Calculated properties

1. SrZrTeO6 (space group P312, #149), at p = 9 GPa: DFT-HSE06 cell volume per atom 13.6 Å³/atom